At the r2SCAN level, the rocksalt CsI(001) surface (film thickness 11.4 Å) (remark: doubtful: it includes the strain energy of another functional's geometry) shows a surface energy per unit area of 0.08 J/m2.

At the PBE level, Sb substituting for Nb in Hf2NbN3 (space group P-3m1) (1 in 4) shows a density of electronic states g(E) within roughly 0.4 eV on either side of the Fermi level of 0.345 states/eV per atom.

According to HSE06@PBE, MgSe4Zn3 (space group P-43m) has a calculated band gap Eg of 2.57 eV.

According to PBEsol, the GeSb2Se4(11-20) surface (space group R-3m) (film thickness 3.9 Å) has an average nearest-neighbor distance ⟨dNN⟩ of 2.510 Å, a height difference between the highest and lowest nuclei in the film of 2.629 Å and a minimum atomic pair distance r_min of 2.417 Å.

According to vdW-DF-cx, the CoGe2RhV2(100) surface (space group Pmn21) (film thickness 5.6 Å) has a density of electronic states g(E) within roughly 0.2 eV on either side of the Fermi level of 1.015 states/eV per atom.

According to PBE, full-Heusler MnNi2Sn has a density of electronic states g(E) within roughly 0.4 eV on either side of the Fermi level of 0.649 states/eV per atom, a DOS spin polarization near EF of -26.35 % and a maximum local spin moment of 3.463 μ_B.

At the r2SCAN level, the GeO4Sn(010) surface (space group P21/c) (film thickness 9.4 Å) shows a calculated smallest valence-to-conduction band gap at the same k-point of 1.997 eV.

According to PBEsol, the (110) surface of NiSi2 (space group Fm-3m) (9.5 Å film) has a density of electronic states g(E) within roughly 0.2 eV on either side of the Fermi level of 0.335 states/eV per atom.

According to rev-vdW-DF2, SnPtSe4 (space group P2/m) has a density of electronic states g(E) within roughly 0.2 eV on either side of the Fermi level of 0.095 states/eV per atom.

At the r2SCAN level, the Fe2Ni9Pt(0001) surface (space group P-3m1) (film thickness 18.6 Å) shows a work function φ of 5.13 eV.

At the spline MEAM (force field) level, the body-centered cubic W(110) surface (film thickness 11.2 Å) shows a surface energy per unit area of 2.92 J/m2. When W (Im-3m) is measured, the mean surface energy is 2.9 J/m².

At the SCAN level, AlAsGaN (space group P3m1) shows a density of electronic states g(E) within roughly 0.4 eV on either side of the Fermi level of 0.123 states/eV per atom.